First-principles data

When a Zn atom (neighbours O at 1.89 and 1.95 Å; nearest metal Zn at 2.65 Å; 2.07 Å from the defect) with the most spin in its sphere at an O vacancy holding one H (charge 0; as H on metal; the missing O was bonded to 4 Zn; nearest metals Zn at 1.9 Å, Zn at 2.0 Å, Zn at 2.1 Å, Zn at 2.4 Å and Zn at 3.6 Å) in amorphous gallium-zinc oxide (1:5 Ga:Zn) is calculated with HSE06 on r2SCAN geometries (remark: not checked against measurements; a learned potential made the glass; the isotropic part lacks core polarization; this form is never the stable one in HSE06), the Fermi contact term a_iso for ⁶⁷Zn is 452 MHz, the smallest-magnitude ⁶⁷Zn A-tensor principal component is 440 MHz, the ⁶⁷Zn hyperfine coupling Ayy (intermediate-magnitude principal value) is 443 MHz and the largest-magnitude ⁶⁷Zn A-tensor principal component is 474 MHz.